DFT results

RbGeF2Cl (010) (P2_1/m), 15.0 Å thick film
functional: r2SCAN
surface energy: 0.16 J/m²